Simulation summary

compound & space group & case & theory & remark & result \\
\hline
Ta$_2$ReMoP$_4$ & Pmm2 & - & r²SCAN+rVV10 & - & density of states within about 0.2 eV of the Fermi energy 0.478 states/eV per atom \\
SnZr2CGe2 & P3m1 & - & rev-vdW-DF2 & - & density of states within about 0.2 eV of the Fermi energy 0.573 states/eV per atom \\
Sn$_2$ZnSe$_3$ & I4/mmm & - & LDA & - & density of states within about 0.2 eV of the Fermi energy 0.104 states/eV per atom \\
BaNi2As2 & C2/m & -0.8% biaxial strain in the (001) plane & PBE+SOC & - & density of states within about 0.2 eV of the Fermi energy 0.692 states/eV per atom \\
NbWCN & P3m1 & - & PBEsol & - & density of states within about 0.2 eV of the Fermi energy 0.248 states/eV per atom; mean Fermi speed 3.922 10⁵ m/s \\
NaTl-type LiZn & - & - & PBEsol+D3(BJ) & - & density of states within about 0.2 eV of the Fermi energy 0.293 states/eV per atom; mean Fermi speed 10.44 10⁵ m/s \\
Sn4Ge3Si3 & Imm2 & - & revTPSS & doubtful & density of states within about 0.2 eV of the Fermi energy 0.075 states/eV per atom \\
FePtSb & P-62m & at a pressure of 6 GPa & vdW-DF & - & density of states within about 0.2 eV of the Fermi energy 1.110 states/eV per atom; spin polarization near E$_F$ -56.19 %; max. atomic spin moment m$_s$ 2.552 μB \\
VNbN2 & P3m1 & - & PBEsol & - & density of states within about 0.2 eV of the Fermi energy 0.524 states/eV per atom; mean Fermi speed 2.739 10⁵ m/s \\
Ru$_2$Pt & P-3m1 & lattice parameters set to Ru$_2$Co values & RPBE & - & density of states within about 0.2 eV of the Fermi energy 0.917 states/eV per atom; mean Fermi speed 5.668 10⁵ m/s \\
AgCrF$_3$ & I4/mcm & treated as non-magnetic & PBE+U & - & density of states within about 0.2 eV of the Fermi energy 0.951 states/eV per atom \\
CoNiGeSi & P2$_1$ & under biaxial strain of -1.5% in the (010) plane & optB86b-vdW & - & density of states within about 0.2 eV of the Fermi energy 0.473 states/eV per atom \\
NbW$_2$Si$_6$ & C222 & +2% axial strain in the [100] direction & PBEsol & - & density of states within about 0.2 eV of the Fermi energy 0.245 states/eV per atom; energy difference ΔE with respect to the unstrained lattice 6.145 meV/atom; uniaxial stress (+ tensile, − compressive) 7.082 GPa \\
Al2Te3 & P-3m1 & -2.4% uniaxial strain along [11-20] & LDA & - & density of states within about 0.2 eV of the Fermi energy 0.366 states/eV per atom \\
V$_2$NbN$_3$ & P-3m1 & - & PBE & - & density of states within about 0.2 eV of the Fermi energy 0.723 states/eV per atom \\
Ca2MnCoO6 & P4/mmm & - & PBEsol & - & density of states within about 0.2 eV of the Fermi energy 0.555 states/eV per atom; spin polarization near E$_F$ 10.47 %; max. atomic spin moment m$_s$ 2.405 μB \\